DFT results

Ru(acac)3 adsorbed on bare Co(0001), adsorbed without dissociation, 0.68/nm² by vdW-DF2 -> shortest bond from adsorbate C to surface Co 2.13 Å
CH3CH(CH3)NCH adsorbed on Al/Co-terminated CoAl(110) by rev-vdW-DF2 -> shortest bond from adsorbate C to surface Co 1.90 Å, shortest bond from adsorbate C to surface Al 2.44 Å, shortest bond from adsorbate N to surface Al 1.95 Å, shortest bond from adsorbate N to surface Co 2.03 Å, longest C-N bond length within the adsorbate 1.49 Å, longest C-C bond length within the adsorbate 1.53 Å
SiI3OC(CH3)(CHC(CH3)(O))/CoSi(100) (Co/Si termination) by rev-vdW-DF2 (remark: a lower, chelated state may have been missed) -> shortest bond from adsorbate C to surface Co 2.07 Å, shortest bond from adsorbate O to surface Si 1.72 Å, shortest bond from adsorbate I to surface Co 2.59 Å, longest C-C bond length within the adsorbate 1.51 Å, longest C-O bond length within the adsorbate 1.41 Å, O-Si bond length within the adsorbate 1.65 Å
SiI3OC(CH3)(CHC(CH3)(O)) adsorbed at the Si-terminated (111) face of CoSi2 by rev-vdW-DF2 (remark: a lower, chelated state may have been missed) -> shortest bond from adsorbate C to surface Co 2.24 Å, shortest bond from adsorbate C to surface Si 1.95 Å, shortest bond from adsorbate O to surface Si 1.72 Å, longest C-C bond length within the adsorbate 1.52 Å, longest C-O bond length within the adsorbate 1.43 Å, O-Si bond length within the adsorbate 1.63 Å